[DFT (PBE)] Sb2Se2Te, Cl substituting for Te in a sheet, under +1.5% of biaxial strain in its plane, 1 in 7 (remark: doubtful): workfunction = 4.05 eV
[PBEsol+D3] SbGaSe2Te in R3m, freestanding sheet, 3L (remark: doubtful): workfunction = 4.26 eV
[RPBE] nickel monoaluminide (NiAl), (110)-cut slab, about 10 Å thick, with tin in place of the outermost aluminum: workfunction = 3.78 eV
[DFT (PBEsol)] Ir3Ni2 in C2/m, (100) surface, 3.8 Å film: workfunction = 5.38 eV